Computed values

At the HSE06-D3(BJ)//r2SCAN+rVV10 level, a neutral Se atom on P's site in clean (110) surface of InP (1.47 nm² slab cell) (remark: r2SCAN+rVV10 missed its lab check; its electronic state is in doubt) shows a total-energy difference E_surface layer − E_6th layer of -1.23 eV, a subsurface segregation energy from layer 6 to layer 2, negative if favored of -0.59 eV, a segregation energy from the 6th to the 3rd atomic layer, negative if favorable of -0.40 eV and a segregation energy from layer 6 to layer 4, negative if favorable of -0.26 eV.